Calculated properties

KHI2 in I4/mcm, no. 140 / DFT (r2SCAN) / formation energy from the elements: -0.97 eV per atom
AgCuGa2O4 in P-6m2, no. 187, under 4.5 GPa pressure / DFT (PBEsol) (remark: without LO-TO splitting) / ω_max(Γ): 750 1/cm
LuY3Ag2 in P4/mmm, no. 123 / SG4 / DOS near E_F (about ±0.2 eV): 0.939 states/eV per atom
WPtRh in I4mm, no. 107 / MACE-MPA-0 (machine-learned potential) / Voigt–Reuss–Hill shear modulus: 125.8 GPa / Hill-averaged Young's modulus: 326.8 GPa / elastic stiffness constant C11: 463.6 GPa / elastic stiffness constant C12: 159.8 GPa / elastic stiffness constant C13: 188.9 GPa / elastic stiffness constant C33: 436.0 GPa
MgIn2Se4 in I-42m, no. 121, -0.8% biaxial strain parallel to (110) / WC (remark: without LO-TO splitting) / ω_max(Γ): 289 1/cm
InSc3Ag2 in P4/mmm, no. 123 / TPSS / DOS near E_F (about ±0.2 eV): 0.878 states/eV per atom
Mg2ScTaO6 in R3, +1.5% biaxial strain in the (0001) plane, other dimensions held / DFT (PBEsol) / static relative permittivity: 21.2
BeHg3S4 in I-42m, no. 121 / DFT (r2SCAN) / lowest optical-branch frequency at the BZ center (negative for an imaginary mode): 27.46 1/cm
RbCdIrCl6 in P312, no. 149 / DFT (r2SCAN) / atomic volume: 29.9 Å³ per atom
BSeCl in Amm2 / HSE06+D3 / maximum first-shell Se–neighbour separation r_max: 1.961 angstrom
LuCuO2 in P6_3/mmc, no. 194, -0.5% biaxial strain parallel to (10-10) / HSE06+BSE (remark: doubtful) / binding energy of the first direct exciton: 0.836 eV / BSE refractive index at 589 nm: 2.358
TaNi5 in Cmmm, no. 65 / MACE-MPA-0 (machine-learned potential) / formation energy from the elements: -0.25 eV per atom
GaAl2B2As5 in R3m, no. 160 / HLE17 / average electron effective mass: 0.10 m_e
Pt5Ge in C2/m, no. 12 / hybrid DFT (HSE06) (remark: without LO-TO splitting) / ω_max(Γ): 255 1/cm
OsGa2 in I4/mmm, no. 139 / TM / theoretical E_gap: 0.00 eV
SnGe in P3m1, +1.5% biaxial strain in the (11-20) plane / DFT (r2SCAN) (remark: without LO-TO splitting) / ω_max(Γ): 246 1/cm